The Sn_Hf-Ba_Hf associate in monoclinic HfO2 (space group P21/c) (charge -2, atom: Ba with 7 O at 2.39 to 2.65 Å, part of the defect) was studied in r2SCAN, where its net Bader charge on Ba in the ground state equals 1.56 e.